Formula & Case & Method & Shortest Zr–O(phosphoryl) bond length [Å] & Maximum Zr–O_phosphoryl distance [Å] & Shortest zirconium–water bond length [Å] & Longest Zr–O(H2O) bond [Å] \\
\hline
aqueous [Zr(P2O7)(H2O)6] & square antiprismatic, singlet, ligand bound by 2 phosphoryl O; ligand, in any protonation state: pyrophosphate & B3LYP-D4/C-PCM with no outer waters & 2.053 & 2.058 & 2.264 & 2.312 \\